Simulation summary

formula & symmetry & method & remark & theoretical band gap [eV] & lab value \\
\hline
orthorhombic Sn$_{3}$AgPt$_{2}$Th$_{2}$Tm & Amm2 & HSE06 & 4f levels left out & 0.00 & - \\
tetragonal NbPO$_{2}$N$_{2}$ & I4$_{1}$md & HSE06 & - & 2.34 & - \\
triclinic Rb$_{4}$TeO$_{5}$ & P$\bar{1}$ & HSE06 & - & 3.25 & - \\
Be2PoTe & I-42d & HSE06 & - & 2.35 & - \\
orthorhombic ZnDyCsTe$_{3}$ & Cmcm & HSE06 & 4f levels left out & 2.06 & band gap 2.12 eV (orthorhombic, approximate) \\
BeRh2O4 & Fd-3m & DD-r²SCANH with spin-orbit coupling & - & 2.91 & - \\
trigonal ScCa$_{2}$Sr$_{6}$O$_{9}$ & P$\bar{3}$1m & r2SCAN & - & 0.00 & - \\
KRhSe2 & R-3m & an optimally tuned hybrid with spin-orbit coupling & - & 1.71 & - \\
triclinic BiLa$_{2}$Rb$_{4}$SbF$_{16}$ & P1 & HSE06 & - & 5.79 & - \\
hexagonal Al$_{5}$Nb & P$\bar{6}$2c & r2SCAN & - & 0.00 & - \\
hexagonal Ga$_{2}$PtCs$_{3}$Sb$_{3}$ & P$\bar{6}$2m & HSE06+D3 & - & 0.00 & - \\
Te2Se & P21/c & HSE06 & - & 1.23 & - \\